With rev-vdW-DF2, we obtain for SiH2Cl2 adsorbed on Ru/Si-terminated CsCl-type RuSi(110) precovered with 16.5 Ru per nm² (0.97 nm² cell) (remark: the program warned about an electronic state; an adsorbed state may be short-lived; it may split as it lands) a shortest Cl-Ru distance (adsorbate Cl, surface Ru) of 2.53 Å, a d_Cl–Si of the adsorbed species of 2.09 Å and a d$_{max}$(Si-H) within the adsorbate of 1.49 Å.